Simulation summary

| Compound | Space group | Method | Remark | Result |
|---|---|---|---|---|
| RuAl3 | P42/mnm | DFT-LDA | doubtful: it includes the strain energy of another functional's geometry | formation energy from the elements -0.5 eV per atom |
| Rb2Pd3S4 (rubidium palladium sulfide) | Fddd, orthorhombic | DFT (r2SCAN) | - | unit-cell parameter a 6.157 Å; cell length b 10.80 Å; cell parameter along the c axis 27.02 Å; ρ 4.571 g/cm3; mean NN distance 2.619 Å; minimum distance between any two atoms 2.351 Å |